Computed values

Q: What does r2SCAN+rVV10 give for scandium monobismuthide (P63/mmc)?
A: The electrons per atom (filled shells, Sc 3d) is 1.7, the band centre from the Fermi level (filled shells, Sc 3d) is -2.01 eV, the electrons per atom (filled shells, Bi 6s) is 1.7, the band centre from the Fermi level (filled shells, Bi 6s) is -10.94 eV, the electrons per atom (filled shells, Bi 6p) is 4.0 and the band centre from the Fermi level (filled shells, Bi 6p) is -2.46 eV.

Q: What does DFT-r2SCAN give for Ti2RhN (R-3m) (remark: metallic, and in good metals electrons carry most of the heat)?
A: The electronic thermal conductivity by Wiedemann Franz at 300 K is 20 W/(m K), the bulk over shear modulus is 2.70, the longitudinal sound speed is 6.86 km/s, the transverse sound speed is 3.42 km/s, the mean sound speed is 3.84 km/s, the Debye temperature is 495 K and the minimum lattice thermal conductivity is 1.4 W/(m K).

Q: What does DFT-r2SCAN give for SrCo3Si7 (R-3c)?
A: The electrons per atom (filled shells, Co 3d) is 8.1, the band centre from the Fermi level (filled shells, Co 3d) is -1.82 eV, the electrons per atom (filled shells, Si 3p) is 2.8 and the band centre from the Fermi level (filled shells, Si 3p) is -4.27 eV.

Task: estimate the r2SCAN+U result for Sr4Ni3O9 (P321).
Answer: hole mass (in the ab plane) 20 m_e and hole mass (along c) 7.1 m_e

Q: What does DFT-r2SCAN give for Ni4Zn3Sn (I4/mmm)?
A: The colour CIELAB (L*) is 74, the colour CIELAB (a*) is 5, the colour CIELAB (b*) is 14 and the colour CIELAB (C*) is 14.

Q: What does DFT-r2SCAN give for ZnMn2Se4 (Fd-3m)?
A: The interband ε2 (3 eV) is 5.2 and the interband ε2 (5 eV) is 5.3.

Q: What does DFT-r2SCAN give for Ti3Nb2 (I4/mmm)?
A: The mean Bader basin volume (Ti) is 13.8 Å³ and the mean Bader basin volume (Nb) is 23.7 Å³.

Q: What does DFT-r2SCAN give for Sr3Pt2Sn3 (C2/m)?
A: The nearest neighbours (Pt–Sn) is 2.65 Å, the nearest neighbours (Sr–Pt) is 2.96 Å and the nearest neighbours (Sr–Sn) is 3.39 Å.

Q: What does r2SCAN+rVV10 give for C20H34N4O18U2 (P-1)?
A: The elastic constant (C45) is 0.8 GPa, the elastic constant (C46) is 0.8 GPa and the elastic constant (C56) is -1.0 GPa.

Q: What does r2SCAN+rVV10 give for CsUTiSe5 (Pmma)?
A: The site moments (U) is 1.95 μB and the site moments (Ti) is 0.15 μB.

Q: What does DFT-HSE06 give for Sr2SbI (R-3m)?
A: The computed band gap is 1.72 eV.

Task: estimate the DFT-HSE06 result for CuPdPtS4 (Imma).
Answer: computed band gap 0.26 eV

Task: estimate the r2SCAN+rVV10 result for Cs2Pa2S5 (Cmce).
Answer: hole mass (along b) 3.0 m_e and hole mass (along c) 3.1 m_e

Task: estimate the r2SCAN+rVV10 result for NpCl6 (R-3).
Answer: nearest neighbours (Np–Cl) 2.45 Å

Task: estimate the DFT-r2SCAN result for K3Cu3As2 (R-3m).
Answer: nearest neighbours (Cu–As) 2.34 Å, nearest neighbours (K–As) 3.32 Å and nearest neighbours (K–K) 3.67 Å

Q: What does DFT-r2SCAN give for Cu4Au4Al3 (I4/mmm)?
A: The nearest neighbours (Cu–Cu) is 2.55 Å, the nearest neighbours (Cu–Al) is 2.62 Å, the nearest neighbours (Au–Al) is 2.66 Å and the nearest neighbours (Cu–Au) is 2.66 Å.